Relaxed structures from a DFT study of an N vacancy near the interface of Si3N4 on GaN(1-100)

They can include metastable forms and reference structures, such as a clean host or a free molecule. Learned potentials proposed many of the starting structures, and made any amorphous part.

A periodic cell (Ga160H36N299Si100, charge -1), relaxed in HSE06:
595
Lattice="12.7344 10.3688 0 -12.7344 10.3688 0 -0.7444 -0.0573 24.4299" pbc="T T T"
H 7.708 9.888 -0.001
Ga -8.063 12.519 0.434
Ga -4.937 12.947 0.432
Ga -1.818 2.433 0.538
N 4.516 4.392 0.546
Ga -1.783 12.807 0.526
Ga 4.68 12.772 0.455
Ga 7.776 12.945 0.452
N 4.558 14.813 0.523
N -11.282 9.627 0.635
N 1.438 9.62 0.625
N -1.916 4.455 0.748
N -5.045 4.586 0.691
N 1.251 4.674 0.694
N -1.865 9.688 0.687
N 10.844 9.681 0.698
Ga 1.471 12.891 0.662
N 1.293 14.934 0.695
N -5.049 14.962 0.697
N -7.825 9.546 0.78
N -1.905 14.825 0.751
Ga 1.488 2.579 0.946
Ga -8.147 7.686 0.92
Ga -1.897 7.726 0.932
Ga 1.275 7.69 0.906
Ga 4.547 7.733 0.93
N 4.739 9.678 0.856
Ga -1.893 18.09 0.933
Ga 1.305 18.084 0.914
Ga -5.01 7.686 0.951
Ga 7.707 7.691 0.963
N -4.897 9.618 0.961
N 7.768 9.633 0.984
Ga -0.18 10.336 1.522
Ga 12.558 10.338 1.522
Ga -9.464 10.483 1.543
N -3.378 12.314 1.536
N 9.308 12.308 1.549
N -0.281 1.908 1.588
Ga 2.927 5.137 1.583
Ga 3.035 10.329 1.643
N -6.424 12.313 1.557
N -0.185 12.29 1.557
N 3.095 12.29 1.605
N 6.244 12.345 1.583
Ga 2.951 15.494 1.573
Ga -3.461 5.126 1.736
Ga 6.07 5.086 1.669
Ga -0.314 5.166 1.705
Ga -3.348 10.378 1.732
Ga 9.354 10.37 1.737
Ga -3.464 15.497 1.735
Ga -0.287 15.518 1.689
Ga 6.109 15.462 1.686
N 2.93 17.436 1.743
N -6.602 7.016 1.844
N 6.097 7.037 1.834
N 2.908 7.102 1.757
Ga -6.447 10.376 1.771
Ga 6.222 10.409 1.795
N -0.305 17.474 1.841
N -3.445 7.062 1.879
N -0.325 7.122 1.857
N -3.451 17.435 1.875
Ga 2.78 2.617 3.27
N -9.747 9.732 3.402
N -0.213 9.73 3.429
Ga -6.606 12.925 3.417
Ga -3.416 12.92 3.435
Ga -0.221 12.912 3.434
Ga 3.016 12.923 3.448
Ga 9.314 12.918 3.448
N 2.965 14.876 3.439
N -0.216 20.083 3.424
Ga -0.264 2.538 3.454
N -3.444 4.491 3.549
N -0.267 4.499 3.522
N 2.944 4.581 3.469
N 2.972 9.7 3.482
Ga 6.167 12.926 3.46
N -6.622 14.868 3.504
N -3.437 14.86 3.545
N -0.246 14.865 3.511
N 6.118 14.863 3.516
Ga 2.942 18.136 3.536
Ga -6.608 7.746 3.611
Ga -3.43 7.749 3.644
Ga 2.929 7.729 3.572
Ga 6.122 7.738 3.613
Ga 9.307 7.744 3.644
Ga -0.267 7.771 3.625
N -6.569 9.709 3.577
N -3.38 9.714 3.552
N 6.161 9.705 3.589
N 9.349 9.707 3.556
Ga -0.256 18.132 3.613
Ga -11.351 10.36 4.348
N -8.26 12.334 4.294
N -1.843 1.923 4.414
N 1.313 1.93 4.426
Ga 1.346 5.159 4.416
Ga 4.518 5.154 4.425
Ga 1.372 10.349 4.385
Ga 4.547 10.341 4.444
Ga 10.958 10.345 4.422
Ga -8.206 10.383 4.393
Ga -1.778 10.352 4.425
N -5.006 12.302 4.396
N -1.812 12.3 4.389
N 1.39 12.303 4.372
N 4.58 12.293 4.417
N 7.742 12.294 4.421
Ga -5.035 15.513 4.449
Ga 1.371 15.518 4.396
Ga 4.526 15.527 4.423
Ga -1.842 5.143 4.466
Ga -5.029 5.151 4.461
N -8.219 7.112 4.481
N -5.027 7.102 4.53
N -1.843 7.101 4.539
N 1.336 7.118 4.493
N 4.521 7.115 4.499
N 7.707 7.098 4.526
Ga 7.757 10.345 4.472
Ga -4.981 10.355 4.462
Ga -1.832 15.509 4.454
N -1.833 17.464 4.529
N 1.362 17.477 4.467
Ga 1.356 2.563 6.248
N -11.362 9.704 6.21
N -8.202 9.726 6.236
N 1.368 9.709 6.236
Ga -8.213 12.942 6.184
Ga -5.008 12.936 6.249
Ga 1.378 12.933 6.233
Ga -1.819 2.553 6.269
N -5.022 4.515 6.295
N -1.837 4.506 6.305
N 1.36 4.52 6.267
N 4.538 4.524 6.267
Ga -1.838 7.743 6.347
Ga 1.353 7.749 6.31
Ga 7.714 7.743 6.338
Ga -8.203 7.767 6.298
Ga -5.022 7.752 6.339
Ga 4.534 7.753 6.318
N -4.991 9.707 6.28
N -1.79 9.703 6.266
N 4.538 9.711 6.277
N 7.745 9.7 6.289
N 10.944 9.697 6.265
Ga -1.813 12.925 6.252
Ga 4.564 12.941 6.261
Ga 7.738 12.934 6.273
N -5.021 14.884 6.286
N -1.829 14.874 6.294
N 1.375 14.887 6.25
N 4.544 14.893 6.269
Ga -1.832 18.108 6.339
Ga 1.362 18.117 6.289
Ga -6.604 10.362 7.143
N -0.223 1.919 7.21
Ga -3.434 5.143 7.229
Ga -0.229 5.139 7.203
Ga 2.952 5.156 7.199
Ga 6.124 5.154 7.212
N -6.621 7.121 7.238
N -0.236 7.097 7.228
N 2.942 7.112 7.226
N 6.12 7.112 7.246
Ga -12.93 10.335 7.177
Ga -3.392 10.341 7.168
Ga -0.202 10.338 7.189
Ga 9.348 10.336 7.173
Ga -9.793 10.354 7.157
Ga 2.944 10.351 7.179
Ga 6.142 10.354 7.167
N -9.777 12.309 7.176
N -6.617 12.317 7.168
N -3.407 12.296 7.185
N -0.208 12.293 7.185
N 2.964 12.308 7.187
N 6.145 12.31 7.214
N 9.328 12.291 7.207
Ga -3.432 15.509 7.217
Ga -0.221 15.507 7.189
Ga 2.959 15.53 7.198
Ga 6.126 15.534 7.219
N -3.432 17.463 7.245
N -0.226 17.463 7.214
N 2.947 17.484 7.215
N -3.439 7.098 7.25
N -0.22 4.489 9.042
Ga -0.25 7.728 9.048
Ga -9.788 7.76 9.037
Ga 2.946 7.756 9.047
N -9.781 9.717 8.997
N -6.594 9.731 8.961
N -3.397 9.684 8.982
N -0.188 9.686 9.028
N 2.954 9.714 9.014
N 6.146 9.725 8.979
N 9.339 9.68 8.986
Ga -3.4 12.923 9.038
Ga -0.199 12.907 9.045
Ga -9.76 12.954 9.021
Ga -6.592 12.961 9.035
Ga 2.974 12.956 9.032
N -0.215 14.859 9.03
N 2.977 14.905 9.049
Ga -0.245 18.095 9.038
N -0.186 20.051 9.02
Ga -0.204 2.536 9.059
Ga -3.398 2.552 9.056
N -3.449 4.502 9.072
N 2.975 4.535 9.052
Ga -3.457 7.728 9.079
Ga -6.612 7.774 9.068
Ga 6.127 7.767 9.073
Ga 6.155 12.963 9.067
N -6.598 14.904 9.056
N -3.446 14.871 9.061
N 6.137 14.908 9.061
Ga -3.453 18.093 9.075
N -1.851 7.051 9.945
Ga -1.807 10.292 9.907
Ga 10.932 10.289 9.906
Ga -8.177 10.403 9.861
Ga -4.99 10.353 9.861
Ga 4.561 10.402 9.872
Ga 7.751 10.351 9.873
Ga -1.829 15.465 9.945
N -1.845 17.418 9.94
N 1.348 17.465 9.947
N -1.797 1.876 9.981
N 1.413 1.911 9.993
Ga -1.832 5.096 9.956
Ga 1.371 5.133 9.964
Ga -5.034 5.157 10.044
Ga 4.569 5.175 10.01
N -8.209 7.133 9.982
N -5.051 7.11 10.037
N 1.345 7.096 9.952
N 4.528 7.129 9.985
N 7.689 7.106 10.038
Ga -11.341 10.325 9.984
Ga 1.392 10.325 9.993
N -1.796 12.249 9.965
N -4.99 12.317 9.978
N 1.411 12.281 9.992
N 7.751 12.315 10.002
N -8.19 12.362 10
N 4.546 12.363 10.009
Ga -5.033 15.522 10.037
Ga 1.372 15.505 9.959
Ga 4.568 15.548 10.012
N -4.982 9.688 11.63
N 7.755 9.684 11.64
N -8.125 9.782 11.636
N 4.612 9.78 11.645
N -1.79 9.59 11.689
N 10.944 9.587 11.688
Ga -1.765 2.458 11.834
Ga 1.457 2.524 11.838
N -1.837 4.401 11.761
N 1.402 4.469 11.789
Ga -1.904 7.646 11.767
Ga 1.293 7.736 11.757
Ga -8.255 7.826 11.783
Ga 4.484 7.823 11.784
Ga -1.764 12.831 11.821
Ga 1.455 12.897 11.835
Ga -4.946 12.965 11.843
N -1.835 14.773 11.752
N 1.402 14.841 11.784
Ga -1.901 18.013 11.764
Ga 1.295 18.105 11.753
N -5.081 4.549 11.91
N 4.606 4.617 11.88
Ga -5.087 7.765 11.894
Ga 7.65 7.761 11.895
N -11.303 9.694 11.851
N 1.43 9.694 11.857
Ga -8.174 13.039 11.865
Ga 4.561 13.042 11.872
Ga 7.792 12.964 11.863
N -5.08 14.917 11.903
N 4.604 14.99 11.881
Ga -6.515 10.415 12.538
Ga 6.223 10.414 12.547
N -0.304 6.963 12.641
Ga -3.381 10.15 12.612
Ga 9.356 10.145 12.62
N -6.565 12.336 12.639
N -0.3 17.335 12.643
Ga -0.238 4.961 12.714
N 2.853 7.1 12.705
Ga -12.966 10.247 12.744
Ga -0.232 10.252 12.747
N 6.167 12.336 12.65
Ga -0.238 15.335 12.709
N 2.85 17.472 12.71
N -0.097 1.852 12.758
Ga -3.407 4.959 12.793
Ga 2.942 5.164 12.765
N -3.468 6.942 12.766
Ga -9.6 10.334 12.763
Ga 3.135 10.334 12.768
N -3.358 12.111 12.78
N 9.377 12.105 12.794
N -0.1 12.227 12.751
Ga -3.406 15.328 12.786
Ga 2.94 15.538 12.764
N -3.465 17.311 12.766
N -6.737 7.373 12.933
N 6 7.37 12.934
Ga -6.62 5.302 13.041
Ga 6.116 5.298 13.041
N -9.703 12.297 12.984
N 3.03 12.3 12.98
H -6.57 12.515 13.642
H 6.157 12.513 13.655
N -8.89 9.166 14.134
N 3.846 9.162 14.138
H -0.76 9.876 14.141
H -0.768 20.239 14.135
Si -10.064 7.985 14.236
Si 2.675 7.978 14.23
N -3.77 9.198 14.195
N 8.964 9.197 14.204
Si -0.297 7.42 14.308
Si -0.295 17.797 14.311
N -3.431 3.882 14.375
N -0.302 4.044 14.358
N 3.173 4.345 14.416
Si -3.458 7.542 14.443
Si -7.279 8.553 14.352
Si 5.458 8.55 14.354
N -6.362 9.969 14.365
N 6.374 9.967 14.373
N -3.427 14.256 14.371
N -0.3 14.424 14.355
N 3.169 14.72 14.416
Si -3.457 17.91 14.444
Si -3.152 2.192 14.513
Si -0.102 2.382 14.465
Si -3.153 12.565 14.5
Si -0.104 12.761 14.458
N 1.062 8.445 14.618
N 1.059 18.827 14.627
Si -9.826 13.032 14.658
Si 2.909 13.037 14.65
N -1.855 7.509 14.967
N -6.718 15.364 14.992
N 6.015 15.37 14.989
N -1.854 17.879 14.966
N -1.566 1.775 15.123
N -1.568 12.152 15.113
Si -4.854 10.04 15.175
Si 7.881 10.04 15.187
N 1.402 2.144 15.407
N 0.286 6.29 15.434
N 1.401 12.515 15.395
N 0.288 16.673 15.444
H -1.561 0.857 15.547
Si 4.475 4.422 15.533
N -4.312 6.317 15.488
H -1.561 11.233 15.535
Si 4.474 14.797 15.529
N -4.312 16.687 15.49
N -4.145 11.597 15.614
N 8.589 11.595 15.63
N 2.883 7.146 15.69
N 2.877 17.531 15.703
N -7.16 7.579 15.754
N 5.579 7.574 15.753
N -8.478 13.028 15.825
N 4.267 13.029 15.808
Si -3.551 4.681 15.861
Si -0.359 4.823 15.858
H -1.799 7.268 15.949
Si -3.548 15.053 15.858
Si -0.357 15.203 15.856
Si -5.976 6.306 16.029
Si 6.76 6.302 16.033
H -1.797 17.652 15.951
Si 1.282 7.446 16.098
Si 1.276 17.834 16.115
N -1.955 4.848 16.521
N -5.031 9.034 16.529
N 7.701 9.041 16.545
H -5.401 13.89 16.481
H 7.33 13.888 16.479
N -1.953 15.235 16.519
Si -8.537 7.124 16.703
Si 4.201 7.115 16.695
H -6.006 8.789 16.671
H 6.729 8.783 16.678
N -4.472 3.555 16.887
N -10.508 10.475 16.917
N 2.229 10.476 16.904
N -4.465 13.922 16.883
N 4.268 5.374 16.991
N 4.264 15.748 16.989
H 1.575 4.872 17.131
Si 1.621 12.121 17.139
H 1.579 15.236 17.124
Si 1.622 1.752 17.156
N 0.64 4.497 17.243
N 0.642 14.865 17.236
Si -4.068 12.243 17.286
Si 8.66 12.247 17.3
Si -8.318 12.612 17.49
Si 4.422 12.612 17.472
N 0.811 8.02 17.577
H -2.81 9.767 17.554
H 9.914 9.775 17.59
N 0.813 18.397 17.604
N -6.119 6.253 17.885
N 6.613 6.254 17.892
Si -4.185 9.456 17.928
Si 8.536 9.463 17.95
Si -11.687 9.729 17.895
Si 1.047 9.719 17.869
N -0.682 9.938 17.95
N -7.94 10.969 18.024
N 4.787 10.971 18.025
N -0.683 20.312 17.976
Si -1.855 5.324 18.135
N -8.889 8.107 18.092
N 3.85 8.098 18.081
Si 3.437 9.843 18.102
Si -9.296 9.853 18.116
N 2.847 12.888 18.139
Si -1.856 15.711 18.133
N -9.89 12.875 18.176
N -7.107 13.661 18.234
N 5.627 13.661 18.228
N 0.243 1.99 18.286
N -2.632 2.107 18.289
Si 5.375 5.089 18.256
N -1.8 7.017 18.317
N -4.978 11.023 18.277
N 7.742 11.032 18.3
N 0.242 12.357 18.269
N -2.625 12.474 18.275
Si 5.373 15.462 18.252
N -1.794 17.401 18.348
Si -0.635 8.203 18.48
Si -0.625 18.586 18.523
Si -1.232 1.045 18.728
Si 0.38 3.69 18.735
Si -1.227 11.407 18.712
Si 0.374 14.057 18.723
H 2.346 6.188 18.87
N -4.247 8.062 18.936
H 2.338 16.567 18.888
N -3.384 5.123 18.985
N 8.471 8.066 18.956
Si -6.504 10.637 19.003
Si 6.213 10.641 19.022
N -3.387 15.501 18.976
N 2.105 9.848 19.244
N -1.153 14.577 19.238
N -1.149 4.2 19.252
Si -5.849 7.498 19.255
Si 6.866 7.503 19.271
N -10.624 9.882 19.267
Si -2.759 3.509 19.427
Si -3.175 6.832 19.396
Si 3.433 6.997 19.418
N -6.665 8.996 19.387
N 6.049 9.001 19.394
Si -2.765 13.881 19.406
Si -3.185 17.205 19.402
Si 3.423 17.383 19.43
N 4.775 5.85 19.714
N 4.772 16.228 19.709
Si 2.756 2.875 19.909
N 1.567 4.162 19.926
H -5.2 4.331 19.884
Si -6.922 13.138 19.901
Si 5.809 13.134 19.896
Si 2.763 13.257 19.86
N 1.568 14.535 19.91
H -5.214 14.725 19.897
N -0.123 8.369 20.083
H -7.334 8.93 20.149
H 5.362 8.928 20.14
N -0.107 18.779 20.127
N -1.678 10.819 20.362
N 11.06 10.845 20.381
Si 1.506 8.927 20.529
N -6.677 11.539 20.477
N 6.019 11.537 20.503
N -8.403 13.63 20.5
N 4.326 13.633 20.482
Si -11.218 8.994 20.577
N -5.765 14.21 20.585
N 6.983 14.187 20.574
N 2.842 7.83 20.819
N -9.903 7.852 20.831
N -3.273 13.195 20.927
N -3.257 2.828 20.951
H -0.581 3.261 20.991
N -2.724 6.885 21.009
N -5.797 7.191 20.974
N 6.891 7.222 20.998
N 2.13 12.191 21.012
H -0.659 13.725 20.962
N -2.756 17.251 21.02
Si 4.776 4.793 21.121
N -10.566 12.222 21.132
Si 4.775 15.163 21.102
H -2.027 6.167 21.223
Si -0.839 9.507 21.17
H -2.054 16.54 21.235
Si -0.837 19.911 21.208
H -5.682 6.228 21.251
H 6.999 6.263 21.286
H 2.802 11.549 21.409
Si 1.734 4.984 21.471
N -0.629 12.895 21.542
Si 1.74 15.343 21.462
Si -2.098 1.707 21.593
H -9.818 11.71 21.589
Si -2.106 12.071 21.553
N -0.602 2.497 21.657
N 0.715 9.789 21.808
N 3.34 5.201 21.875
N -12.029 9.862 21.866
Si -4.701 13.594 21.873
Si 8.034 13.588 21.879
N 3.343 15.55 21.864
Si 0.959 12.687 22.152
Si 0.991 2.34 22.288
N 1.148 6.407 22.342
Si -6.792 11.329 22.255
Si 5.889 11.369 22.295
Si -2.916 7.818 22.389
Si -5.747 8.227 22.416
Si 6.943 8.256 22.444
N 1.157 16.753 22.352
Si -2.949 18.195 22.393
H -1.162 3.92 22.471
Si 2.623 7.425 22.506
N -1.726 9.053 22.536
H -1.173 14.273 22.475
Si 2.61 17.813 22.514
N -1.759 19.43 22.538
N -4.185 9.014 22.634
N -6.934 9.529 22.594
N 1.206 3.961 22.694
N 8.514 9.023 22.651
N 5.745 9.578 22.668
N 1.2 14.287 22.66
N -7.172 15.194 22.697
N 5.576 15.198 22.671
N -1.295 4.87 22.839
N -4.288 4.591 22.854
N -5.589 12.446 22.887
N 7.116 12.463 22.902
N -4.292 14.964 22.859
N -1.289 15.215 22.862
N -10.036 9.167 23.117
N 2.694 9.159 23.114
N -8.25 11.532 23.216
N -2.583 11.681 23.19
N 10.118 11.681 23.212
N 4.432 11.609 23.301
Si 0.309 5.227 23.432
Si -2.878 10.011 23.383
Si 9.828 10.012 23.4
Si 1.227 10.074 23.391
Si 0.325 15.569 23.431
Si 4.064 15.626 23.419
Si 4.037 5.23 23.452
Si -5.746 5.31 23.515
Si -8.475 9.83 23.481
Si 4.188 9.907 23.534
Si -11.471 10.128 23.453
Si -5.755 15.686 23.524
Si -2.787 5.153 23.579
N -5.826 7.005 23.631
N 6.889 7.016 23.642
N 1.035 11.755 23.563
Si -2.789 15.523 23.582
N 1.13 1.459 23.74
N -2.839 6.816 23.737
N -9.001 6.882 23.667
N 3.72 6.874 23.697
N -2.844 17.185 23.735
H -0.006 6.926 24.032
H 0.025 17.162 24.106
H -5.712 9.817 24.408
